{"compound": "a-HfO2 with a surface OH coverage of 6.7 per nm²", "system": "reaction HfI4 → HfI4* (between the inhibitors) at a full inhibitor layer of (dimethylamino)trimethylsilane (bound by SiMe3(NMe2) + H* → SiC3H9* + C2H7N; 2.5 per nm²), less one molecule per cell,, 1.19 nm² cell", "method": "HSE06-D3(BJ)//r²SCAN+rVV10", "remark": "not checked against measurements; a higher saddle may lie on the way; a lower path may exist; one patch of a glass that a learned potential made; the top may be a constrained point on the way into the layer", "apparent activation energy relative to the separated reactants [eV]": -1.12, "reaction barrier from the adsorbed state [eV]": 0.85}
{"compound": "gas-phase ion-pair formation e⁻ + GaH3(NMe3) → GaH2(NMe3)⁺ + H⁻ + e⁻", "method": "B2GP-PLYP-D3(BJ)//ωB97X-D3(BJ)", "remark": "not checked against measurements", "E_th (thermochemical, 0 K) [eV]": 8.23}